DFT results

crystal & case & theory & remark & principal component of A(¹⁷⁷Hf) with the smallest absolute value [MHz] & hafnium-177 hyperfine interaction tensor eigenvalue with the middle absolute value [MHz] & hafnium-177 hyperfine interaction tensor eigenvalue farthest from zero [MHz] \\
\hline
baddeleyite-type HfO$_2$ & P atom occupying an O lattice site, charge +2, spin 1/2, on the O site with 3 Hf at a mean 2.08 Å, about C1 symmetry, nucleus: Hf with 6 O at 2.04 to 2.20 Å and 1 P at 2.50 Å, 2.5 Å from the atom with the most spin & HSE06 & this charge is never the stable one; the isotropic part lacks core polarization & 3.84 & 5.25 & 18.6 \\